{"compound": "Al0.25Ga0.75N/GaN(0001) with the Al0.25Ga0.75N coherently strained to the substrate", "system": "N vacancy with added F (charge 0; 2.2 Å into the GaN from the interface at the Ga face (0001) of GaN; nearest its centre are F at 0.0 Å, Ga at 1.9 Å and Ga at 1.9 Å) in a stack", "method": "PBEsol on HSE06 geometries", "remark": "atoms' shifts narrowly missed their lab check; one small model of the interface; the alloy is an ordered stand-in", "defect-induced initial-state Ga 2p core-level shift for one atom 3.3 Å from the defect center [eV]": 0.08, "defect-induced initial-state N 1s core-level shift for one atom 3.3 Å from the defect center [eV]": 0.21, "defect-induced initial-state N 1s core-level shift for one atom 3.4 Å from the defect center [eV]": 0.28, "defect-induced initial-state N 1s core-level shift for one atom 3.6 Å from the defect center [eV]": 0.05}
{"compound": "Al2O3 film on the Al0.25Ga0.75N(0001) substrate", "system": "interstitial H (charge +1; 5.4 Å into the Al0.25Ga0.75N from the interface at the N face (000-1) of Al0.25Ga0.75N; nearest its centre are H at 0.0 Å, N at 1.0 Å and Ga at 1.9 Å) in a stack", "method": "PBEsol on HSE06 geometries", "remark": "atoms' shifts narrowly missed their lab check; one small model of the interface; the glass has partly ordered", "defect-induced ΔEB(Ga 2p) (initial state, averaged over 2 atoms 3.4 Å from the defect center) [eV]": 0.38}